Simulation summary

1. (110) CoNi2Cu2Al5 surface [P4mm], 8.2 Å slab: optPBE-vdW (remark: doubtful) spin polarization near EF -4.64 %